Computed values

Sc2SeS2 (Immm); HSE06+D3; theoretical least direct gap: 2.48 eV; density: 3.58 g/cm³; energy above competing phases: 27 meV/atom
Sn2SiS6 (No. 15); DFT-HSE06; theoretical least direct gap: 2.93 eV